I⁺ elimination from SnBr2I⁺ in vacuum to yield SnBr2 was studied in ωB97M-V//ωB97X-D3(BJ) (remark: not checked against measurements), where its ΔE_diss(0 K) equals 3.05 eV.